Calculated properties

r²SCAN predicts that BaW2O6 [C2/m] has a mean interatomic distance between tungsten and its 6 nearest neighbouring atoms of 1.995 Å.
LDA gives the point defect Sb$_\text{Ti}$ in NiAs-type titanium(II) sulfide (1 in 18) a mean density of states in a window of roughly ±0.4 eV centred on E$_{F}$ of 0.661 states/eV per atom.
Experiment gives bulk InP (sphalerite, F-43m) a band gap of 1.35 eV (at Γ). HSE06 gives a (100)-oriented surface of indium(III) phosphide [P4$_{2}$/mnm] (14.3 Å film) a calculated direct band gap of 1.764 eV.
r2SCAN+SOC gives Mo substituting for Ti in Ti2Ru [I4/mmm] (1 in 18) a substitution energy E$_{sub}$ of 0.28 eV.
GGA-PBEsol predicts that a (100)-oriented surface of Ni$_{2}$CoTa [I$\bar{4}$m2] (3.6 Å film) has a workfunction of 4.45 eV.
r²SCAN predicts that the neutral point defect V$_\text{Ti}$ (14-fold site) in GaFe$_{4}$Ti$_{3}$ [P4/mmm] (32-atom cell) (remark: doubtful) has a mean density of states in a window of roughly ±0.4 eV centred on E$_{F}$ of 0.599 states/eV per atom, a spin polarization near the Fermi level of -29.27 %, a cell spin magnetic moment of 5.938 Bohr magnetons and a highest spin moment of any atom of 2.101 Bohr magnetons.
r2SCAN+rVV10 gives the neutral point defect Se$_\text{Pt}$ (site 2 of 3) in Pt$_{3}$VSe$_{8}$ [P2/m] (24-atom cell, from the pure elements) (remark: doubtful: it includes the strain energy of another functional's geometry) an E$_{f}$ of 2.12 eV.
BEEF-vdW gives RhLa$_{2}$CaBa [P2/m] a mean density of states in a window of roughly ±0.4 eV centred on E$_{F}$ of 1.155 states/eV per atom.
LDA predicts that a nanosheet of VTeI [P2$_{1}$/m] (2 layers) has an electron affinity (EA) of 4.61 eV.
HSE06 gives a (001)-oriented surface of Cu$_{3}$Ag$_{2}$ [P4/nmm] (16.4 Å film) (remark: doubtful: it includes the strain energy of another functional's geometry) a surface energy σ of 0.81 J/m².
r2SCAN+SOC gives the neutral point defect V$_\text{K}$ (site 1 of 2) in Ta$_{2}$HfK$_{3}$O$_{9}$ [P$\bar{3}$m1] (45-atom cell) a mean density of states in a window of roughly ±0.4 eV centred on E$_{F}$ of 0.451 states/eV per atom.
MACE-MPA-0+D3(BJ) (machine-learned potential) gives a sheet of monoclinic GaTe [C2/m] (1 layer) a cleaving energy of 0.33 J/m².
HSE12s predicts that a (11$\bar{2}$0)-oriented surface of In$_{3}$NiPd [P$\bar{3}$m1] (4.4 Å film) (remark: doubtful: it includes the strain energy of another functional's geometry) has a surface energy σ of 0.96 J/m².
rev-vdW-DF2+U gives FeC6Sn2N6 [P-3] a calculated direct band gap of 3.856 eV.
SevenNet-l3i5 (machine-learned potential) gives Ga2GeBi [I-42d] (remark: without LO-TO splitting) a top zone-centre optical mode of 228 1/cm.
GGA-PBEsol gives a (001)-oriented surface of Sn$_{3}$AsTe$_{2}$ [C2/m] (13.1 Å film) a surface energy σ of 0.27 J/m².
HSE06 gives a (100)-oriented surface of In$_{4}$Co$_{2}$Sc$_{5}$ [Pbam] (11.2 Å film) a calculated E$_{gap}$ of 0.00 eV.
HSE06 predicts that the point defect Mn$_\text{Cr}$ in AlCr$_{4}$V [F$\bar{4}$3m] (1 in 16) has a mean density of states in a window of roughly ±0.4 eV centred on E$_{F}$ of 0.343 states/eV per atom.
r2SCAN+D3(BJ) gives As substituting for O (site 8 of 8) in SiO2 [C2/m] (1 in 24) a substitution energy E$_{sub}$ of 6.31 eV.
HSE06 gives Sc$_{2}$N [P6$_{3}$mc] (remark: doubtful: it includes the strain energy of another functional's geometry) a formation energy per atom of -1.36 eV atom⁻¹.
PBEsol+DMFT predicts that the neutral point defect V$_\text{O}$ in lanthanum titanium trioxide [R$\bar{3}$c] (30-atom cell) has a largest screened d-shell local moment in the paramagnetic phase of 0.396 Bohr magnetons and a max. instantaneous d moment of 1.371 Bohr magnetons.
HSE06 predicts that the point defect Pb$_\text{Sn}$ in a sheet of Pt$_{2}$SnSe$_{6}$ (1 in 4) has a valence band maximum below the vacuum level of 6.28 eV.
HSE06 gives the (11-20) surface of SrMg2As2 [P-3m1] (17.6 Å film) a surface energy σ of 0.83 J/m².
r2SCAN+SOC predicts that a (110)-oriented surface of Pt$_{3}$Mo [Pmmm] (9.0 Å film) has a workfunction of 5.35 eV.